Calculated properties

compound & system & method & remark & transition level below conduction band (-1/-2) [eV] & transition level above valence band (-1/-2) [eV] \\
\hline
interstitial O in amorphous InGaZnO4 & at a site where it rests at charge 0 as a peroxide ion, with O bonded to Ga at 2.00 Å, Zn at 2.28 Å, and O bonded to Ga at 1.93 Å, Zn at 2.14 Å, In at 2.43 Å & DFT-HSE06 & a learned potential made the glass; not checked against measurements, and a related check on crystals missed; a single hole may be bound too weakly; one site in one model; includes a lasting rearrangement of the glass; a lower form of another sort isn't counted & 1.50 & 0.85 \\